First-principles data

Compound	System	Method	Remark	Stretching force constant between N and O (the 2 nearest O among the neighbors of N and of its starting site) [eV/Å²]	Stretching force constant between N and O (the 3rd to 4th nearest O among the neighbors of N and of its starting site) [eV/Å²]
cubic diindium trioxide	nitrogen in an interstitial position, charge state +3	PBEsol	rough, as an atom is too loosely held to be harmonic	35.0	1.4